Simulation summary

We ran r²SCAN on an O atom (bonded to 2 In and 3 Zn; 3.53 Å from the defect) at interstitial H (charge +1; as a hydroxyl; nearest metals Zn at 2.3 Å, Zn at 2.4 Å, Zn at 2.5 Å, Zn at 2.6 Å and Zn at 3.1 Å) in In-Zn-O in the amorphous phase (In:Zn at. ratio 1:5) (remark: not checked against measurements; a learned potential made the glass; without the cell's charged background, about 0.2 eV higher per unit of positive charge; with the core hole its sign may differ) and found that its O 1s binding energy shift without final-state effects, relative to the O average in the defect-free film is 0.22 eV and its initial-state chemical shift of the O 1s XPS binding energy from the same atom's defect-free value is -0.10 eV.

When gaseous WSCl4 (name: tetrachlorosulfidotungsten) is calculated with binary-encounter-Bethe (BEB) theory on G0W0 levels//ωB97X-D3(BJ) (remark: not checked against measurements), the total electron impact ionisation cross-section at 100 eV is 21.0 Å², the total electron impact ionisation cross-section at 200 eV is 16.2 Å², the total electron impact ionisation cross-section at 500 eV is 9.23 Å² and the total electron impact ionisation cross-section at 1000 eV is 5.53 Å².

When an O atom (bonded to C and Si; one of 2 alike) of intact adsorbed Si(OEt)4 on monoclinic HfO2(-111) fluorinated to 18.3 F atoms/nm² (coverage 0.76 per nm²) is calculated with HSE06 ΔSCF on r2SCAN+rVV10 geometries (remark: not checked against measurements; the surface is metastable, as it has a lower form; a bond of the surface opens), the O 1s CLS (ref. O bonded to C and Si in Si(OEt)4 gas) is 1.67 eV.

We ran r2SCAN+rVV10 on a bilayer of BiTeBr (Br-Bi-Te from the bottom) on BiTeBr (Te-Bi-Br from the bottom) sliding from AbC AcB to AbC BaC stacking (sites lettered from the bottom, anions in capitals) (remark: not checked against measurements) and found that its fixed lattice constant (a = a_monolayer) is 4.276 angstrom, its magnitude of the electrostatic potential drop across a lone BiTeBr layer on this lattice is 0.798 V, its Δ(V_vac,top − V_vac,bottom) is 34.1 mV, its out-of-plane 2D switchable polarisation (magnitude of ΔP_z/2) is 0.151 pC/m, its interlayer binding energy E_b is 11.82 meV/Å² and its barrier height along the sliding path is 18.77 meV per unit cell.